formula & space group & theory & reflectance (450 nm) [%] & reflectance (550 nm) [%] & reflectance (633 nm) [%] & reflectance (650 nm) [%] \\
\hline
Mg5ZrRh6 & Cmmm & r2SCAN & 51 & 54 & 55 & 55 \\
Rh2Ca2Si & C2/c, No. 15 & r2SCAN & 49 & 51 & 50 & 49 \\
SrBa2Ge2 & Immm, No. 71 & r2SCAN & 44 & 49 & 47 & 47 \\
ZnRu2Mn & P4/mmm, No. 123 & r2SCAN & 58 & 59 & 63 & 65 \\
ErP & Fm-3m, No. 225 & r2SCAN & 33 & 35 & 37 & 37 \\
Ga5Co2 & P63/mmc, No. 194 & r2SCAN & 46 & 47 & 51 & 51 \\
Y2Au5Al8Si2 & Cmmm & r2SCAN & 38 & 41 & 55 & 57 \\
BiAu4Ca3 & R-3m, No. 166 & r2SCAN & 59 & 60 & 60 & 60 \\
Ti2CSb & R-3m & r2SCAN & 38 & 55 & 56 & 57 \\
HfInS2 & R3m, No. 160 & r2SCAN & 38 & 14 & 45 & 49 \\
SnTiHfC & P63mc, No. 186 & r2SCAN & 48 & 46 & 48 & 47 \\
ZnAgSr2 & Amm2, No. 38 & r2SCAN & 56 & 69 & 65 & 66 \\